First-principles data

[PBEsol on r²SCAN+rVV10 geometries] freestanding Ga2O3 membrane with (100) faces and 6 cation layers, taken from the β polymorph (C2/m), 2×1 slab supercell, top and bottom each binding 4 H2O per 35 Å² cell, (hkl) in the 12.2 × 3.0 × 5.8 Å setting (remark: not checked against measurements): energy relative to the bulk β (C2/m) phase and free H2O at 0 K = -133.1 meV per cation